Simulation summary

With GGA-PBEsol, we obtain for Mn$_{2}$PAs (space group Pmn2$_{1}$) (remark: without LO-TO splitting) a highest Γ-point phonon frequency of 408 cm⁻¹.